At the DFT-r2SCAN level, GaY$_6$Se$_5$ [#12] (remark: metallic, and in good metals electrons carry most of the heat) shows a bulk over shear modulus of 1.62, a longitudinal sound speed of 4.93 km/s, a transverse sound speed of 2.87 km/s, a mean sound speed of 3.18 km/s, a Debye temperature of 326 K and a minimum lattice thermal conductivity of 0.70 W/(m K).

At the DFT-r2SCAN level, Mg3AgAu2 [P4/mmm] shows an absorption of a small sphere in water (400 to 700 nm) of 7.9 μm²/μm³ and an absorption of a small sphere in water (700 to 1350 nm) of 2.4 μm²/μm³.